First-principles data

| formula | system | method | remark | result |
|---|---|---|---|---|
| GaN | Fe atom occupying a Ga lattice site complexed with a Si atom occupying a Ga lattice site, charge +1, C1 symmetry, local vibrational mode: the 3rd highest of 7 | RPBE at r²SCAN's lattice | may lie within the host's longitudinal optical band | harmonic frequency 766 cm⁻¹ |
| rearranged variant of OH/a-InGaZnO4 after 3.4 Cl-for-OH substitutions per nm² | removal of one surface atom as GaCl3(g), simulation cell with a 1.16 nm² cross-section parallel to the surface | rev-vdW-DF2//r²SCAN+rVV10 | not checked against measurements; a rebuilt layer, which a real surface needn't reach; an upper bound; one patch of a glass that a learned potential made | ΔE_removal at the most favorable site found, with any ligands drawn from the surface 4.88 eV |
| SiClI3 adsorbed on NiSi(111) exposing both Ni and Si atoms | - | rev-vdW-DF2 | this method missed its lab check | E_ad (negative = bound) -0.76 eV; formation energy (gas-phase reference states: HCl, SiH4, HI, H2) -3.52 eV |
| reaction MoHO2Cl* + H* → MoO2Cl* + H2* on the Mo(110) surface | - | harmonic transition-state theory on RPBE//rev-vdW-DF2 | - | log10 of the forward rate constant in site⁻¹ s⁻¹ at 200 °C and unit coverages -2.0; log10 of the forward rate constant in site⁻¹ s⁻¹ at 300 °C and unit coverages 0.8; log10 of the forward rate constant in site⁻¹ s⁻¹ at 400 °C and unit coverages 2.7; log10 of the site-normalized backward rate constant in s⁻¹ at unit coverages, 300 °C 8.4 |